Si(001)-(2×1):H, reaction GeCl2(g) + H* → GeHCl2* (insertion in a surface bond) at a surface Si atom, calculated in a cell of 2.36 square nanometers by transition-state theory on HSE06-D3(BJ)//r2SCAN+rVV10 with a ωB97M-V cluster correction (remark: not checked against measurements) -> log10(k/s⁻¹) from the adsorbed state at 800 °C 6.4, log10(k/s⁻¹) from the adsorbed state at 1000 °C 7.4
H-covered Si(001)-2×1, with its top three layers of Ge, reaction H* + H* → H2(g) (recombinative desorption) at the two atoms of one dimer (Ge-H and Ge-H), cell cross-section 2.36 nm² parallel to the surface by transition-state theory on rev-vdW-DF2//r2SCAN+rVV10 (remark: r2SCAN+rVV10 missed its lab check on barriers; a higher saddle may lie on the way; other bonds change too; the surface rearranged as it relaxed) -> log10 of the rate constant in s⁻¹ at 400 °C -0.4, log10 of the rate constant in s⁻¹ at 600 °C 2.8, log10 of the rate constant in s⁻¹ at 800 °C 4.9, log10 of the rate constant in s⁻¹ at 1000 °C 6.3